Computed values

Within DFT-r2SCAN, Mg2In3TiS8 (R-3m) is found to have a calculated minimum vertical gap between the valence and conduction bands of 0.66 eV.